Simulation summary

We ran r2SCAN meta-GGA on ordered Ga₁.₂Al₀.₈O₃ (C2/m, No. 12) and found that its shear modulus is 90 GPa and its Young's modulus is 233 GPa.

We ran r2SCAN meta-GGA on V4P7 (P-4m2) and found that its shear modulus is 90 GPa and its Young's modulus is 225 GPa.